Computed values

We ran r2SCAN+rVV10 on MgBe2Te3 in Cc and found that its shear modulus is 27 GPa and its Young's modulus is 69 GPa.
When BaSn2O3 in C2/c is calculated with r2SCAN meta-GGA, the shear modulus is 18 GPa and the Young's modulus is 48 GPa.
We ran r2SCAN meta-GGA on ErBiO3 in R3c and found that its shear modulus is 29 GPa and its Young's modulus is 75 GPa.
We ran r2SCAN meta-GGA on IrNaO3 in Cmcm and found that its shear modulus is 57 GPa and its Young's modulus is 147 GPa.
We ran r2SCAN meta-GGA on potassium trithioantimonate(III) in P2_13 and found that its shear modulus is 10 GPa and its Young's modulus is 24 GPa.
When Pd7Ba2 in R-3m is calculated with r2SCAN meta-GGA, the shear modulus is 34 GPa and the Young's modulus is 91 GPa.
We ran DFT (PBEsol) on Bi2La4Te in I4/mmm and found that its shear modulus is 28 GPa and its Young's modulus is 73 GPa.
We ran r2SCAN meta-GGA on HfW7 in P4/mmm and found that its shear modulus is 128 GPa and its Young's modulus is 335 GPa.
We ran r2SCAN+U on zinc iodate in P2_1 and found that its shear modulus is 20 GPa and its Young's modulus is 50 GPa.
When RuMnGe in C2/m is calculated with r2SCAN meta-GGA, the shear modulus is 65 GPa and the Young's modulus is 172 GPa.
When Th2Ta3Si4 in P21/c is calculated with r2SCAN meta-GGA, the shear modulus is 95 GPa and the Young's modulus is 237 GPa.
When CsPrTa2O7 in P4/mmm is calculated with r2SCAN meta-GGA, the shear modulus is 49 GPa and the Young's modulus is 124 GPa.
We ran r2SCAN meta-GGA on Pt2ScSi in Pnma and found that its shear modulus is 69 GPa and its Young's modulus is 183 GPa.
When AuPt8Ac3 in R3m is calculated with r2SCAN meta-GGA, the shear modulus is 46 GPa and the Young's modulus is 124 GPa.
When Ge3Te4 in R-3m is calculated with r2SCAN meta-GGA, the shear modulus is 7 GPa and the Young's modulus is 19 GPa.
We ran r2SCAN+rVV10 on HgAg2GeTe3Se in Cm and found that its shear modulus is 12 GPa and its Young's modulus is 32 GPa.